β-ZrF₄(100) with one extra ZrF₄ unit, reaction Zr* + 4 F* + 2 HCl(g) → ZrF2Cl2(g) + 2 HF(g) at the added Zr atom (originally bonded to 6 F), cell area 1.54 nm² by ωB97M-V//r2SCAN+rVV10 (remark: r2SCAN+rVV10 missed its lab check on which materials etch) -> ΔE_rxn per atom removed (overall reaction) 2.48 eV
AlF₃ bulk phase (R-3c), etch reaction AlF3(s) + 2 CH4(g) → AlF(CH3)2(g) + 2 HF(g) by HSE06-D3(BJ)//r2SCAN+rVV10 (remark: only r2SCAN+rVV10 has a lab check's verdict) -> ΔE_rxn per atom removed (overall reaction) 6.67 eV
bare wurtzite ZnO(10-10), reaction Zn* + 2 HCl(g) + 2 NH3(g) → Zn vacancy holding 2 H + ZnCl2(NH3)2(g) at a top Zn atom (originally bonded to 3 O), 1.34 nm² cell by r2SCAN+rVV10 (remark: not checked against measurements) -> ΔE_rxn per atom removed (overall reaction) -2.99 eV
HfF₄(100) with a single HfF₄ unit added, reaction Hf* + 4 F* + 3 HBr(g) → HfFBr3(g) + 3 HF(g) at the added Hf atom (originally bonded to 6 F), cell area 1.52 nm² by ωB97M-V//r2SCAN+rVV10 (remark: r2SCAN+rVV10 missed its lab check on which materials etch) -> ΔE_rxn per atom removed (overall reaction) 2.73 eV
fluorinated (1̄11) surface of monoclinic HfO₂ with 18.3 F atoms per nm², reaction Hf* + 4 F* + Hhfac(g) → Hf vacancy + HfF3(hfac)(g) + HF(g) at a top Hf atom (originally bonded to already come out onto the surface, 6.3 Å from its site, and has 6 F), 1.31 nm² supercell with the surface rebuilt by r2SCAN+rVV10 (remark: this method missed its lab check on which materials etch; the surface has many rebuilt forms, and lower ones may exist; the surface is metastable, as it has a lower form) -> ΔE_rxn per atom removed (overall reaction) 2.72 eV
β-ZrF4(100) with one added ZrF4 unit, reaction Zr* + 4 F* + CH3OH(g) → ZrF3(OCH3)(g) + HF(g) at the added Zr atom (originally bonded to 6 F), 1.54 nm² cell by ωB97M-V//r2SCAN+rVV10 (remark: r2SCAN+rVV10 missed its lab check on which materials etch) -> ΔE_rxn per atom removed (overall reaction) 2.40 eV
fluorinated α-Al2O3(0001), with 10.2 F per nm², reaction Al* + 3 F* + pyridine(g) → Al vacancy + AlF3(py)(g) (py = pyridine) at a top Al atom (originally bonded to 3 F and 3 O), in a rebuilt form of the surface, 1.37 nm² cell by ωB97M-V//r2SCAN+rVV10 (remark: not checked against measurements; the starting site has a lower form; the surface has many rebuilt forms, and lower ones may exist) -> ΔE_rxn per atom removed (overall reaction) 2.65 eV
fluorinated beta-Ga₂O₃(010), 11.6 F/nm², reaction Ga* + 3 F* + 2 CH4(g) → Ga vacancy + GaF(CH3)2(g) + 2 HF(g) at a top Ga atom (originally bonded to 3 F and 2 O), cell area 1.37 nm² by r2SCAN+rVV10 (remark: this method missed its lab check on which materials etch; the surface is metastable, as it has a lower form) -> ΔE_rxn per atom removed (overall reaction) 6.60 eV